Y$_{6}$N$_{3}$S$_{2}$O [#12] / SevenNet-l3i5 (machine-learned potential) / volume per atom: 16.7 A^3/atom
AlW$_{2}$Mo$_{5}$ [#139] / mBEEF / volume per atom: 15.3 A^3/atom
2H-CuAlO$_{2}$, -2.4% biaxial strain in the (11-20) plane / r2SCAN / computed E$_{g}$: 2.53 eV
PbGe$_{12}$Si$_{3}$ [#156] / LDA / average DOS within approximately ±0.4 eV of the Fermi level: 0.105 states/eV per atom